Cr at the (11-23)[1-100] symmetric tilt grain boundary in hcp Ru, one solute atom per 0.83 nm²
functional: RPBE
remark: the same calculation in r2SCAN missed its lab check
minimum segregation energy over all sites, relative to a substitutional site in bulk Ru (negative if bound): -0.12 eV

TiN(100) (clean surface), O atom (in C3H7O; bonded to C, and to Ti of the surface) of the adsorbed product of the step Ti(OiPr)4 → Ti(OiPr)3* + OiPr*, coverage 0.86 per nm²
functional: PBEsol ΔSCF on r2SCAN+rVV10 geometries
remark: its lab check passed, but had no case like this; not fully relaxed in its magnetic state; the product may have lower forms; the hole is probably overscreened in this small cell
BE(O 1s) relative to the Fermi edge with single-line experimental calibration: 531.33 eV

monoclinic HfO$_2$ (P2$_1$/c), S-Ta pair (S$_{O}$–Ta$_{Hf}$), charge -1, spin 1, on the O site with 3 Hf at a mean 2.08 Å, about C1 symmetry, nucleus: Hf with 6 O at 2.03 to 2.26 Å and 1 S at 2.53 Å, 3.49 Å from the atom with the most spin
functional: r2SCAN on HSE06 geometries
spin density integrated over the atom's Voronoi cell: 0.017 electrons

Si vacancy near the Al$_2$O$_3$/Si(001) interface, 4.6 Å into the Si from interface 2, the lower (001) face of Si against Al2O3, at a site bonded to 4 Si
functional: DFT (r2SCAN)
remark: one site in one model; a nearby site is lower; a lower state of another sort isn't counted; the same calculation in HSE06 missed its lab check
U_eff (q = 0): 0.63 eV

bare Pt(111), surface Pt atom (bonded to 9 Pt, and to C of the adsorbate; 0.1 Å above the adsorbate-free surface's top heavy atom; one of 5 alike) beside the adsorbed product of the step W(CO)6 → W(CO)5* + CO*, coverage 0.94 per nm²
functional: RPBE ΔSCF on r2SCAN+rVV10 geometries
remark: its lab check passed, but had no case like this; the program warned about the relaxation's electronic state; the product may have lower forms
BE(Pt 4f7/2) relative to the Fermi edge with single-line experimental calibration: 71.13 eV
ΔBE(Pt 4f7/2) vs. the substrate peak: 0.06 eV

perovskite-phase SrZrO$_3$ with 1 magnesium and 1 tungsten co-substituted for zirconium in every 8 formula units, lowest arrangement found, stress-free, space group P-1
functional: HSE06 on r2SCAN+rVV10 geometries
remark: not checked against measurements
calculated band gap: 3.59 eV

HfSiO4 (I41/amd), P on Si's site next to a vacancy of Si, charge 0, spin 1/2, about C1 symmetry, nucleus: O with 1 Si at 1.63 Å and 2 Hf at 2.13 to 2.23 Å, 2.66 Å from the atom with the most spin
functional: hybrid DFT (HSE06)
¹⁷O principal hyperfine coupling constant (smallest in magnitude): -3.47 MHz
oxygen-17 hyperfine interaction tensor eigenvalue with the middle absolute value: -3.60 MHz
¹⁷O HFC principal value A$_{ii}$ (greatest in magnitude): -13.2 MHz
A$_{iso}$^core(¹⁷O): 2.31 MHz

GaAs, Mg-S pair (Mg$_{Ga}$–S$_{As}$), charge 0, C3v symmetry
functional: DFT (r2SCAN)
average distance between the defect S and its 3 neighbouring Ga atoms in a supercell of 64 lattice sites sampled at a single k-point: 2.450 Å
defect bond length d_Mg-S from a single-k-point calculation in the 64-site supercell: 2.490 Å
total spin magnetic moment: 0 μ_B

a-InZnO (In:Zn = 1:2), O atom (bonded to 2 In and 2 Zn; 3.68 Å from the defect) at interstitial H (charge -1; as a hydroxyl; nearest metals Zn at 2.2 Å, Zn at 2.4 Å, Zn at 2.5 Å, Zn at 2.5 Å and Zn at 2.6 Å)
functional: HSE06 on r2SCAN geometries
remark: such values missed their lab check; a learned potential made the glass; it may ionize in a larger cell; metals trap two of the electrons, and in HSE06 such forms are almost never as stable as charge +1; includes a lasting rearrangement of the glass
nuclear quadrupole coupling constant C_Q of ¹⁷O: -1.86 MHz

monoclinic ZrO$_2$, space group P21/c, with Ti substituted on 12.5% of the cation sublattice, clamped to the polar phase's (111) plane at 0% biaxial strain, in its own lowest orientation, one quasi-random Zr28Ti4O64 cell
functional: DFT (r2SCAN)
remark: not checked against measurements; the monoclinic phase is strongly distorted
film energy relative to the polar orthorhombic phase (Pca2_1) film: 4.1 meV per formula unit

O$_2$ on α-cristobalite SiO$_2$(101) with 4.9 Cl/nm², coverage 0.61 per nm², intact
functional: r2SCAN+rVV10
Bader net charge on the adsorbed molecule or its fragments: -0.01 e
vacuum level shift upon adsorption: -0.01 eV
absolute value of the Hirshfeld magnetic moment on the adsorbate: 1.97 μ_B

luzonite Ga$_{0.75}$Al$_{0.25}$As (P$\bar{4}$3m), vanadium-for-Al substitution, an ordered alloy
functional: DD-RSH-CAM
remark: this method missed its lab check
upper limit of the stable charge-state range: 0.00 e
lowest stable charge state: -1 e

carbon substituting for oxygen together with added hydrogen near the amorphous HfO$_2$/amorphous InGaZn$_4$O$_7$ interface, 3.7 Å into the amorphous InGaZn4O7 from interface 1
functional: HISS
remark: one site in one model; includes a wider rearrangement of the stack; an unsure charge correction; not checked against measurements
binding energy of H relative to a free H atom (positive if bound), charge state +4 before and after binding: 0.61 eV

AlEt3 adsorbed on bare bixbyite In2O3(111), coverage 0.56 per nm², intact
functional: r2SCAN+rVV10
remark: at best metastable, as a reacted form is lower in r2SCAN+rVV10
energy cost of deforming the surface to its adsorbed geometry: 0.40 eV
deformation energy of the adsorbate: 1.05 eV
interaction energy between the distorted adsorbate and distorted surface: -4.06 eV
non-local van der Waals contribution to the adsorption energy: -0.66 eV

hydroxylated monoclinic ZrO2(-111), with 4.5 bridging OH per nm², F atom (bonded to S, and to Zr of the surface) of intact adsorbed SF6, coverage 0.75 per nm²
functional: r2SCAN ΔSCF on r2SCAN+rVV10 geometries
remark: not checked against measurements
F 1s CLS in the initial-state approximation, relative to F bonded to S in isolated SF$_6$ molecules: 0.46 eV

a-GaZnO (Ga:Zn = 5:1), O atom (bonded to 3 Ga; 3.79 Å from the defect) at an O vacancy holding one H (charge +1; as H on metal; the missing O was bonded to 3 Ga; nearest metals Ga at 1.8 Å, Ga at 1.8 Å, Ga at 2.0 Å, Zn at 2.9 Å and Ga at 3.0 Å)
functional: HSE06 on r2SCAN geometries
remark: such values missed their lab check; a learned potential made the glass
nuclear quadrupole coupling constant C_Q of ¹⁷O: 5.56 MHz